Simulation summary

With r2SCAN meta-GGA, we obtain for Y2NiRu3 (R-3m) a Tc (μ* = 0.10) of 1.9 K and a Tc (μ* = 0.16) of 0.55 K.